Crystal & Space group & Method & Result \\
\hline
Cs1 Ge1 K1 S1 Se2 & C2/m & r2SCAN+rVV10 & electrons per atom (filled shells, Ge 4p) 2.3; electrons per atom (filled shells, Se 4p) 4.7; band centre from the valence band top (filled shells, Se 4p) -1.53 eV; electrons per atom (filled shells, S 3p) 4.9; band centre from the valence band top (filled shells, S 3p) -1.45 eV \\
Au1 Pt2 Ti1 & P4/mmm & DFT-r2SCAN & nearest neighbours (Pt–Pt) 2.71 Å; nearest neighbours (Ti–Pt) 2.73 Å; nearest neighbours (Pt–Au) 2.79 Å \\
K6 O5 Pb1 & I4mm & DFT-r2SCAN & electrons per atom (filled shells, K 3p) 6.0; band centre from the valence band top (filled shells, K 3p) -12.97 eV; electrons per atom (filled shells, Pb 6s) 1.2; band centre from the valence band top (filled shells, Pb 6s) -6.60 eV; electrons per atom (filled shells, Pb 6p) 1.0; band centre from the valence band top (filled shells, Pb 6p) -2.10 eV \\
CsCdHfF7 & Cmcm & DFT-r2SCAN & mean Bader basin volume (Cs) 34.5 Å³; mean Bader basin volume (Cd) 13.9 Å³; mean Bader basin volume (Hf) 9.4 Å³; mean Bader basin volume (F) 15.2 Å³ \\
Au2 Cu2 Ge1 & C2/m & DFT-r2SCAN & unscreened plasma energy of free electrons 6.78 eV; least unscreened plasma energy over polarisations 5.67 eV; lowest plasmon 12.31 eV; plasmonic quality −ε1/ε2 at 633 nm 0.60; sunlight absorbed by an opaque piece 31 %; daylight through a 10 nm film 25 % \\
Sc2Ir5AlB2 & P4/mbm & DFT-r2SCAN & permittivity at 633 nm (ε1) 13; permittivity at 633 nm (ε2) 20 \\
As2 Ga1 Se3 Y6 & C2/m & DFT-r2SCAN & elastic constant (C46) -9.7 GPa \\
N1 Ti1 Zr2 & Immm & DFT-r2SCAN & interband ε2 (0.5 eV) 21; interband ε2 (0.75 eV) 25; interband ε2 (1 eV) 27; interband ε2 (1.25 eV) 31; interband ε2 (1.5 eV) 24; interband ε2 (2 eV) 21 \\